First-principles data

Formula & Case & Method & pre-reaction HOMO level of the slab relative to E$_{vac}$ [eV] & Vacuum-referenced LUMO level of the slab prior to the reaction [eV] & Δμ$_{z}$ per cell at the TS relative to the surface before reaction (z along the outward normal) [e Å] \\
\hline
α-cristobalite SiO2(101) with 4.9 single silanols per nm² & reaction O-W(NtBu)2(NMe2)* + NH3 → O-W(NtBu)(NH2)(NHtBu)(NMe2)* (addition across a double bond; following O-H* + W(NtBu)2(NMe2)2 → O-W(NtBu)2(NMe2)* + HNMe2; the grafted W is bonded to one O of the surface), 1.63 nm² cell & r2SCAN+rVV10 & -5.58 & -1.39 & 0.32 \\